DFT results

triclinic C7 Hf3 Nb1 Ta3 (space group P1), neutral antisite Nb on the Hf sublattice (Nb_Hf) (site 1 of 3), 28-atom simulation cell | r2SCAN+D3(BJ) | D(E) averaged from about 0.4 eV below to about 0.4 eV above E_F 0.273 states/eV per atom
orthorhombic Nb1 Pt1 Si1 (space group Pnma), Co incorporated on the Pt sublattice (Co_Pt), 25% Co doping | r2SCAN+SOC | D(E) averaged from about 0.4 eV below to about 0.4 eV above E_F 0.524 states/eV per atom
tetragonal Nb1 Pt12 Zn3 (space group P4/mmm), neutral antisite Pt on the Zn sublattice (Pt_Zn) (site 2 of 2), 32-atom simulation cell | r2SCAN-L | D(E) averaged from about 0.4 eV below to about 0.4 eV above E_F 0.774 states/eV per atom
hexagonal C1 Ni1 Ti1 (space group P-62m) | r2SCAN | D(E) averaged from about 0.4 eV below to about 0.4 eV above E_F 0.474 states/eV per atom